First-principles data

When Pt₂AgCu₅ in Cmmm is calculated with revTPSS, the density of states within about 0.2 eV of the Fermi level is 0.371 states/eV per atom.
We ran r2SCAN on 2H-silver ((0001)-plane biaxial strain: +3%) and found that its density of states within about 0.2 eV of the Fermi level is 0.272 states/eV per atom, its mean Fermi velocity is 13.91 10⁵ m/s and its mean in-plane stress, positive in tension is 4.638 GPa.
We ran AM05 on B1 hafnium carbide (under uniaxial strain of +1% in the [001] direction) and found that its density of states within about 0.2 eV of the Fermi level is 0.144 states/eV per atom, its energy relative to the unstrained cell is 1.890 meV/atom and its uniaxial stress, positive in tension is 4.861 GPa.
When AgAuSn8 in C222 is calculated with PW91, the density of states within about 0.2 eV of the Fermi level is 0.487 states/eV per atom.